Computed values

## 1T-HfS$_2$ (space group P-3m1, trigonal), -2% uniaxial strain along [0001]
TASK results
conduction-band effective mass: 0.63 mₑ

## PdNi3Au3In5 (space group P3m1)
DFT-HSE06 results
E$_f$: -0.15 eV per atom

## tetragonal PdCu$_8$ (space group I4/mmm, tetragonal)
DFT-HSE06 results
calculated energy band gap: 0.00 eV

## trigonal Sn$_2$ZrS$_4$Te$_2$ (space group P-3m1, trigonal)
r²SCAN+rVV10 results
volume: 26.0 Å3/atom

## tetragonal SrPd$_2$SnP (space group I4mm, tetragonal), +1.2% biaxial strain in the (001) plane
DFT-r2SCAN results
volume: 20.8 Å3/atom

## monoclinic NaCuMnSe$_2$ (space group Cm, monoclinic), +0.8% biaxial strain in the (001) plane
MACE-MPA-0 (machine-learned potential) results
volume: 21.7 Å3/atom

## monoclinic PtNb$_2$S$_6$ (space group C2/m, monoclinic)
DFT (LDA) results
remark: doubtful: differences from other cells or methods may come from unequal k-meshes, smearings or other settings
electronic DOS in a window of about ±0.2 eV centered on the Fermi energy: 0.485 states/eV per atom

## triclinic C$_4$H$_4$TlI$_3$N$_2$ (space group P-1, triclinic), at 4 GPa
PET-OMat-S+D3(BJ) (machine-learned potential) results
volume: 16.1 Å3/atom

## monoclinic Zn$_2$GaAl (space group C2/m, monoclinic), +1.2% biaxial strain in the (001) plane
DFT-PBEsol results
remark: doubtful
ΔE vs. the undeformed cell: 2.114 meV/atom

## Ga4Si2TeSe (space group I-4), at 2 GPa
DFT-HSE06 results
calculated smallest direct gap: 1.482 eV

## rhombohedral TiV$_2$NiSi$_2$ (space group R-3m, rhombohedral), -3% biaxial strain in the (0001) plane
DFT-PBEsol results
ΔE vs. the undeformed cell: 13.07 meV/atom
average in-plane stress (tensile positive): -3.916 GPa

## tetragonal CaCu$_4$Sb$_2$ (space group P4$_2$/mnm, tetragonal)
DFT-HSE06 results
electronic DOS in a window of about ±0.4 eV centered on the Fermi energy: 0.165 states/eV per atom

## tetragonal NpAu$_2$Ge$_2$ (space group I4/mmm, tetragonal)
MACE-MPA-0 (machine-learned potential) results
remark: not the ground state
volume: 20.3 Å3/atom

## tetragonal LaPtIn$_4$Ga$_2$ (space group P4/mmm, tetragonal), +3% biaxial strain in the (001) plane
PET-OMat-S (machine-learned potential) results
ΔE vs. the undeformed cell: 9.682 meV/atom
average in-plane stress (tensile positive): 2.277 GPa

## BaSbTe2F (space group P21/c)
GW (G0W0@r²SCAN) results
calculated smallest direct gap: 1.091 eV

## CuGaTi2O6 (space group R3), -2.4% biaxial strain in the (10-10) plane
DFT-PBEsol results
volume: 9.8 Å3/atom

## orthorhombic CsNpAgS$_3$ (space group Cmcm, orthorhombic), +2.4% biaxial strain in the (001) plane
vdW-DF2 results
net spin moment: 0.50 Bohr magnetons per atom

## rhombohedral MoNbV$_2$C$_3$ (space group R3m, rhombohedral)
MS-PBEl results
remark: doubtful: it includes the strain energy of another functional's geometry
E$_f$: -0.35 eV per atom

## trigonal Fe$_7$Ni$_2$ (space group P-3m1, trigonal)
DFT-r2SCAN results
longitudinal acoustic velocity (polycrystalline average): 6.078 km/s
transverse elastic wave velocity in the polycrystal: 3.298 km/s
Θ$_D$ (elastic): 483.9 K

## orthorhombic Ru$_2$Ni$_3$Ag$_3$ (space group Pmm2, orthorhombic)
DFT-PBEsol results
density: 10.62 g/cm3
average nearest-neighbor distance ⟨d$_{NN}$⟩: 2.563 Å
cell parameter a: 4.359 Å
lattice parameter b: 5.386 Å
c: 4.676 Å
⟨d⟩ from the Ni site to its 12 NNs: 2.674 Å

## hexagonal TiCr$_2$AlC$_2$ (space group P6$_3$/mmc, hexagonal)
PBEsol+DMFT results
largest long-lived d-shell local moment in the paramagnetic state: 0.795 Bohr magnetons
largest instantaneous d-shell magnetic moment: 2.077 Bohr magnetons
quasiparticle mass enhancement: 1.785

## hexagonal LiAlO$_2$ (space group P6$_3$/mmc, hexagonal), at 4 GPa
DFT-PBEsol results
directional harmonic mean hole mass ⟨1/m$_h$*⟩⁻¹: 1.245 mₑ

## rhombohedral NaBe$_2$Zn$_2$P$_3$ (space group R-3m, rhombohedral), R-3m order with 100% unlike pairs
DFT-HSE06 results
volume: 16.8 Å3/atom

## Ni2AuZn (space group I4/mmm)
PET-OMat-S (machine-learned potential) results
E$_f$: -0.11 eV per atom